DFT results

Ga3Al3As5P (space group Cm) by PBE+D3(BJ) (remark: doubtful: it includes the strain energy of another functional's geometry) → mixing energy relative to GaAlAs2 and GaAlP2 in the P1 structure 6.974 meV atom⁻¹
Ga3Al3As2P4 (space group Cm) by r2SCAN meta-GGA (remark: doubtful: it includes the strain energy of another functional's geometry) → mixing energy relative to GaAlAs2 and GaAlP2 in the P1 structure 6.179 meV atom⁻¹